Calculated properties

Q: What does r²SCAN on r²SCAN+rVV10 geometries give for an unsupported (001) nanosheet comprising 6 cationic layers of orthorhombic Pca21-HfO2 (polar axis c, 1×2 cell, with 2 × (OH⁻ added on the positive face and H⁺ added on the negative face), doped with 1 N for O and 1 F for O per 52 Å² cell, dopants in the outermost cation layer at the polarization's positive face) (remark: not checked against measurements; includes a lasting rearrangement of the host)?
A: The energy of solution of N from HF and NH3, releasing H2O is 0.178 eV per N.